First-principles data

Calculations on the (11-20) surface of wurtzite SiGe (space group P63mc) (7.9 Å film, hydrogen-capped) with r2SCAN yield a surface energy relative to the bulk and H2 molecules of 0.241 J/m².
Calculations on the (1 1 1) facet of cubic diamond (C) (14.4 Å film, hydrogen-capped) with r2SCAN (remark: doubtful: it includes the strain energy of another functional's geometry) yield a surface energy relative to the bulk and H2 molecules of -0.950 J/m².
Calculations on the (11-20) facet of R8 Ge (12.3 Å film, hydrogen-capped) with PBE (remark: doubtful: it includes the strain energy of another functional's geometry) yield a surface energy relative to the bulk and H2 molecules of 0.312 J/m².
Calculations on the (110) surface of Si (space group Ia-3) (7.1 Å film, hydrogen-capped) with r2SCAN (remark: doubtful: it includes the strain energy of another functional's geometry) yield a surface energy relative to the bulk and H2 molecules of 0.048 J/m².
With PBE+D3, we obtain for the (10-10) facet of wurtzite CSi (8.0 Å film, hydrogen-capped) (remark: doubtful: it includes the strain energy of another functional's geometry) a surface energy relative to the bulk and H2 molecules of 0.102 J/m².
With PBE, we obtain for the (0001) facet of Sn (space group P63/mmc) (7.7 Å film, hydrogen-capped) a surface energy relative to the bulk and H2 molecules of 0.368 J/m².
With LDA, we obtain for the (0001) surface of SnGe (space group R-3m) (14.1 Å film, hydrogen-capped) (remark: doubtful: it includes the strain energy of another functional's geometry) a surface energy relative to the bulk and H2 molecules of 0.412 J/m².